Simulation summary

kagome iron monostannide / r²SCAN / phonon frequency ω of the mode with the highest Raman intensity 145 1/cm
rhombohedral caesium chlorate (R3m), electron transport / r²SCAN + SOC / 600 K Seebeck coefficient when doped to 1e+18 carriers per cubic centimeter -706 μV K⁻¹ / 600 K Seebeck coefficient when doped to 1e+19 carriers per cubic centimeter -508 μV K⁻¹ / 600 K Seebeck coefficient when doped to 1e+20 carriers per cubic centimeter -313 μV K⁻¹ / 600 K Seebeck coefficient when doped to 1e+21 carriers per cubic centimeter -142 μV K⁻¹
rhombohedral Sr3NaSbO6 (R-3c) / r²SCAN / optical dielectric constant 3.38 / ε_ionic 8.50 / optical refractive index 1.84 / optical anisotropy Δn 0.030 / reflectance R (hν < Eg) 0.087 / electronic contribution to the polarizability 16.9 Å³ per formula unit
tetragonal NiCa2N2 (I4/mmm) / r²SCAN and HSE06 / optical dielectric constant 5.86 / ε_ionic 8.69 / optical refractive index 2.42 / optical anisotropy Δn 0.472 / reflectance R (hν < Eg) 0.172 / electronic contribution to the polarizability 11.3 Å³ per formula unit